Computed values

Compound, Symmetry, Theory, Relative energy E_rel (reference: Imma ordering) [meV per atom]
tetragonal ordered PbSe0.5Te0.5, "P4/mmm, no. 123", HSE06, 13.55